| compound | system | functional | remark | result |
|---|---|---|---|---|
| the gas-phase reaction GeH3(SMe) → GeH2 + MeSH | - | ωB97M(2)//PBE0-D3(BJ) | not checked against measurements | ΔH‡ (298 K), one step 206.3 kJ/mol |
| gas-phase reaction Rh(hfac)(CO)2 + H2 → RhH(CO)2 + Hhfac | hfac: hexafluoroacetylacetonato | ωB97M-V//PBE0-D3(BJ) | not checked against measurements; the saddle lies below the separated products; oxidative addition wasn't searched | single-step enthalpy of the transition state relative to separated reactants at 298 K 107.0 kJ/mol; one-step free-energy barrier at T = 298 K and p = 1 bar, measured from the isolated reactants 136 kJ/mol; one-step free-energy barrier at T = 500 K and p = 1 bar, measured from the isolated reactants 158 kJ/mol; one-step free-energy barrier at T = 700 K and p = 1 bar, measured from the isolated reactants 180 kJ/mol |
| gas-phase reaction Ta(NtBu)(NEtMe)3 + NH3 → Ta(NtBu)(NH2)(NEtMe)2 + HNEtMe | - | PBE0-D3(BJ) | not checked against measurements; the barrier from the reactants' complex may be much higher | single-step enthalpy of the transition state relative to separated reactants at 298 K 21.7 kJ/mol; activation entropy at 298 K and 1 bar for a single step, relative to separated reactants -171 J/(mol K) |
| gas-phase oxidative addition Mo(CH2CHCH2)Cp(CO) + H2O → MoH(CH2CHCH2)Cp(OH)(CO) | - | ωB97M-V//ωB97X-D3(BJ) | this method missed its lab check on activation energies; part of the path wasn't followed, so the barrier may be higher | ΔH‡(298 K) relative to separated reactants on the singlet surface 35.1 kJ/mol |
| gas-phase reaction InMe2(NEt2) → InMe2(NHEt) + C2H4 | - | r²SCAN-D4//PBE0-D3(BJ) | not checked against measurements | ΔH‡ (298 K), one step 242.7 kJ/mol |
| metathesis reaction WCl6 + SiH2Cl2 → WHCl5 + SiHCl3 in the gas phase | - | PW6B95-D3(BJ)//ωB97X-D3(BJ) | not checked against measurements | ΔH‡(298 K) relative to separated reactants on the singlet surface 82.7 kJ/mol |
| gas-phase protolysis Ir(C2H4)2Cp + HI → Ir(C2H4)2I + CpH | - | ωB97M-V//ωB97X-D3(BJ) | this method missed its lab check on activation energies; the saddle lies below the separated products | ΔH‡(298 K) relative to separated reactants on the singlet surface 98.2 kJ/mol |
| gas-phase reaction Ag(Me-amd) + H2O → Ag(OH) + HMe-amd | Me-amd: N,N'-dimethylacetamidinato | ωB97M(2)//PBE0-D3(BJ) | not checked against measurements; the saddle lies below the separated products; the reactants first form a complex; the barrier from the reactants' complex may be much higher | single-step enthalpy of the transition state relative to separated reactants at 298 K -63.5 kJ/mol |
| metathesis reaction MoCl5 + SiH(CH3)3 → MoHCl4 + SiCl(CH3)3 in the gas phase | - | PBE0-D3(BJ)//ωB97X-D3(BJ) | not checked against measurements | activation enthalpy ΔH‡ at 298 K for the doublet pathway from isolated reactants 8.3 kJ/mol |
| the gas-phase reaction CH2CHCHCCCH2 → CH2CHCCCCH + H2 | - | PBE0-D3(BJ) | the same calculation in ωB97M-V missed its lab check on main-group barriers | enthalpy of activation at 298 K for a single step 344.8 kJ/mol; Eyring activation entropy at 298 K and 1 bar (single step) -4 J/(mol K) |
| gas-phase reaction RhCl(PF3)2 + H2 → RhH(PF3)2 + HCl | - | ωB97M-V | not checked against measurements; the saddle lies below the separated products; oxidative addition wasn't searched | single-step enthalpy of the transition state relative to separated reactants at 298 K 13.3 kJ/mol; one-step free-energy barrier at T = 298 K and p = 1 bar, measured from the isolated reactants 51 kJ/mol; one-step free-energy barrier at T = 500 K and p = 1 bar, measured from the isolated reactants 78 kJ/mol; one-step free-energy barrier at T = 700 K and p = 1 bar, measured from the isolated reactants 105 kJ/mol; activation entropy at 298 K and 1 bar for a single step, relative to separated reactants -127 J/(mol K) |
| gas-phase reaction Ta(iPr)F4 → TaHF4 + propene | - | CCSD(T)//PBE0-D3(BJ) | not checked against measurements | ΔH‡ (298 K), one step 138.1 kJ/mol |